Simulation summary

Calculations on neutral titanium on the tantalum site in Ti2TaRuAl4 in Pmm2 (32-atom cell) with HSE06 yield a density of states within about 0.4 eV of the Fermi level of 0.478 states/eV per atom. With HLE17, we obtain for a neutral silicon vacancy defect in Na4BeAlSi4O12Cl in I-4 (46-atom cell) (remark: doubtful) a net spin moment of the cell of 0.000 μB and a largest spin moment on one atom of 0.770 μB. With B3LYP, we obtain for gallium substituting for indium (next to 2 P and 2 S) in CuIn3P2S2 in P-4m2 (1 in 12) a calculated widest gap near the Fermi level of 1.308 eV and a calculated gap between filled and empty levels of 1.308 eV. Calculations on the (010) face of In3Al2P4As in Imm2 (8.1 Å film) with HISS yield a calculated smallest direct gap of 2.472 eV. With r²SCAN+D3(BJ), we obtain for In2Sb2Te5S in Cm a density of 6.153 g/cm³, a mean distance to the nearest neighbour of 2.860 Å, a lattice constant a of 21.59 Å, a lattice constant b of 4.193 Å, a lattice constant c of 7.221 Å and a β of the conventional cell of 109.3 °. With r2SCAN, we obtain for a neutral titanium vacancy defect in orthorhombic TiNiSi (24-atom cell) a mean outward shift of the defect site's first shell of neighbours of -0.027 Å and a largest shift of a host atom of 0.123 Å. With LDA, we obtain for the (110) surface of MgYPd2 in P4/mmm (7.1 Å film) a density of states within about 0.2 eV of the Fermi level of 0.515 states/eV per atom. Calculations on PbSe in Cmcm with PBEsol yield a lattice constant a of 4.226 Å, a lattice constant b of 7.273 Å, a lattice constant c of 7.479 Å, a density of 8.270 g/cm³, a mean distance to the nearest neighbour of 3.066 Å and a mean distance from Se to its 6 nearest neighbours of 3.068 Å. Measurements on PbSe (rock salt, Fm-3m) find a density of 8.26 g/cm³.